Calculated properties

According to r²SCAN, Ca2Co5C4 [Fmmm] has an average QTAIM atomic volume of Ca of 11.8 Å³, an average QTAIM atomic volume of Co of 10.5 Å³ and an average QTAIM atomic volume of C of 10.3 Å³.

At the r²SCAN level, HgAsP [P1] shows an average QTAIM atomic volume of Hg of 26.9 Å³, an average QTAIM atomic volume of As of 23.3 Å³ and an average QTAIM atomic volume of P of 21.9 Å³.